formula; case; method; remark; TS bond length of the reacting N–H pair [Å]; TS bond length of the reacting O–H pair [Å]
amorphous HfO₂ film surface with an areal OH density of 6.7/nm²; "reaction Hf(NMe2)4 → HfC8H24N4(H)* (in which the surface's O-H bond parts, with what it took from the surface in brackets; Hf(NMe2)4 = tetrakis(dimethylamido)hafnium) at a full inhibitor layer of 1,3-dimethylimidazol-2-ylidene (bound by IMe + H* → C5H9N2*; 0.8 per nm²), 1.19 nm² of surface per supercell"; r2SCAN+rVV10; one patch of a glass that a learned potential made; 1.51; 1.08